## SrSnS3 (R-3), Sb substituting for Sn, 1 in 6
DFT (LDA) results
remark: doubtful: the moment doesn't fit the electron count, so bands are partly filled on this k-mesh
calculated maximum bandgap in the neighbourhood of the Fermi energy: 0.688 eV
calculated HOMO-LUMO gap: 0.000 eV

## stannite-type Cu2HgGeS4, Cd_Ge, 1 in 4
DFT (r2SCAN) results
unit-cell parameter a: 5.502 Å
length of lattice vector c: 10.70 Å
mean dopant–neighbour distance over the 4 closest atoms: 2.481 Å
ΔV/V (per-atom volumes): 1.816 %